Calculated properties

Formula, Symmetry, Case, Method, Remark, Result
MoSnS₄, No. 8, -3% biaxial strain in the (100) plane, PBE+D3(BJ), -, N(E) within ~0.2 eV of E_F 0.365 states/eV per atom; strain energy 18.37 meV per atom; mean in-plane stress σ_∥ (positive = tensile) -4.998 GPa
PbSi₃C₃Sn, No. 156, +0.8% biaxial strain in the (0001) plane, r2SCAN meta-GGA, "doubtful: the k-mesh, or the interpolation on it, may be too coarse", N(E) within ~0.2 eV of E_F 0.185 states/eV per atom
BaSb₂, No. 11, "+2.4% uniaxial strain along [001], other dimensions held", DFT (PBEsol), doubtful, N(E) within ~0.2 eV of E_F 0.147 states/eV per atom
WTaS₄, No. 187, -, DFT-LDA, -, N(E) within ~0.2 eV of E_F 0.390 states/eV per atom
TiSeTe, No. 187, -, DFT (PBE), -, N(E) within ~0.2 eV of E_F 0.527 states/eV per atom
Zn₃Pt₃Ge₂, No. 160, -, DFT (PBE), -, N(E) within ~0.2 eV of E_F 0.388 states/eV per atom
Re₂GaCsO₆, No. 123, -, RPBE, -, N(E) within ~0.2 eV of E_F 0.559 states/eV per atom; spin polarization near the Fermi level -20.50 %; largest local spin magnetic moment μ_spin 0.128 μ_B
InAs₂AlN₄, No. 115, -, DFT (PBEsol), -, N(E) within ~0.2 eV of E_F 0.296 states/eV per atom
TiZrN₂, No. 166, -, DFT-LDA, -, N(E) within ~0.2 eV of E_F 0.379 states/eV per atom
PdNi, No. 221, -, LAK, -, N(E) within ~0.2 eV of E_F 0.933 states/eV per atom; Fermi-surface average of v_F 3.986 10⁵ m/s; spin polarization near the Fermi level -79.41 %; largest local spin magnetic moment μ_spin 1.015 μ_B
IrTiO₄, No. 65, -, LDA (VWN), -, N(E) within ~0.2 eV of E_F 0.367 states/eV per atom
Fe2Co2N, P4/mmm, "-3.6% biaxial strain in the (001) plane, other dimensions held", LAK, -, N(E) within ~0.2 eV of E_F 0.606 states/eV per atom; spin polarization near the Fermi level -71.95 %; largest local spin magnetic moment μ_spin 2.781 μ_B